Calculated properties

Within DFT-r2SCAN, MgRh6Ge4 in P-6m2 is found to have a resistivity times mean free path along worst axis of 24.2 ×10⁻¹⁶ Ω m².
AgSbTe in C2/m was studied in r2SCAN+rVV10, where its resistivity times mean free path along worst axis equals 91.8 ×10⁻¹⁶ Ω m².
Within DFT-r2SCAN, Au<sub>5</sub>CaGe<sub>2</sub> in Immm is found to have a resistivity times mean free path along worst axis of 18.8 ×10⁻¹⁶ Ω m².
AlRu<sub>3</sub>Ge<sub>2</sub> in Cmmm was studied in DFT-r2SCAN, where its resistivity times mean free path along worst axis equals 16.7 ×10⁻¹⁶ Ω m².
Al<sub>2</sub>Cu<sub>15</sub>La<sub>2</sub> in R-3m was studied in DFT-r2SCAN, where its resistivity times mean free path along worst axis equals 16.4 ×10⁻¹⁶ Ω m².
WGeAs in C2/m was studied in DFT-r2SCAN, where its resistivity times mean free path along worst axis equals 141 ×10⁻¹⁶ Ω m².
Within DFT-r2SCAN, Co<sub>2</sub>La in P6/mmm is found to have a resistivity times mean free path along worst axis of 106 ×10⁻¹⁶ Ω m².
In<sub>4</sub>La<sub>5</sub>Ba in P4/mmm was studied in DFT-r2SCAN, where its resistivity times mean free path along worst axis equals 159 ×10⁻¹⁶ Ω m².